Within LDA, La7In (space group Fm-3m) is found to have a density of states within about 0.4 eV of the Fermi level of 1.316 states/eV per atom.
Within r2SCAN, Au on the Ru site (Au_Ru) in RuSn₂ (space group I4/mcm) (1 in 8) is found to have a density of states within about 0.4 eV of the Fermi level of 0.506 states/eV per atom.
Al on the Zn site (Al_Zn) (12-fold site) in Pd₄YZn₈ (space group C2/m) (1 in 16) was studied in PBEsol, where its density of states within about 0.4 eV of the Fermi level equals 0.425 states/eV per atom.
Within HSE06+D3(BJ), a neutral Te-on-Ti antisite defect (Te_Ti) in ordered Zr₀.₅Ti₀.₅Te₂ (space group P2/m) (24-atom cell) is found to have a density of states within about 0.4 eV of the Fermi level of 0.241 states/eV per atom.